First-principles data

With HSE06, we obtain for rhombohedral NiGa12O19 in R-3 a calculated bandgap of 3.53 eV.
With r2SCAN+rVV10, we obtain for the (001) surface of La2ZrSe5 in Pnma an ionization potential of 5.88 eV.
With r²SCAN, we obtain for monoclinic SrCaVMoO6 in C2/c a modulus of elasticity in shear of 97 GPa and a Young's modulus E of 247 GPa.
Calculations on trigonal Li3Sr2NbP4 in P-3m1 (temperature: 900, bands: hse06, carriers: holes, doping: 19) with strained cells' levels (r2SCAN, without spin-orbit coupling) yield a hole deformation potential of 2.2 eV.
Calculations on the (601) surface of GaSb in Pbam with r2SCAN+rVV10 yield a surface formation energy of 0.58 J m⁻².
Calculations on cubic TaZn2 in Fd-3m (spin-orbit: if heavy) with the Boltzmann equation for a metal (r2SCAN, scaled by Ziman's formula, with PBEsol's spin-orbit correction) yield a Ziman resistivity ρ_e-ph at T = 77 K (r²SCAN plus SOC correction, if any) of 3.12 micro-ohm cm.
With r2SCAN with the coupling to phonons, we obtain for rhombohedral Ti4VMo3C8 in R-3m an electronic specific heat coefficient γ calculated with r2SCAN of 24.27 mJ/(mol K²).
Calculations on BaGe2 in Pnma with r2SCAN+rVV10 yield a bulk modulus K of 34 GPa.